With MS2, we obtain for Zr₂TiAu (space group P4/mmm) (+1.6% equibiaxial strain in (100)) (remark: doubtful) a mean magnitude of the group velocity on the Fermi surface of 2.410 10⁵ m/s. Calculations on Mg₂PtZn (space group P4/mmm) with hybrid DFT (HSE06) (remark: doubtful) yield a mean magnitude of the group velocity on the Fermi surface of 11.57 10⁵ m/s.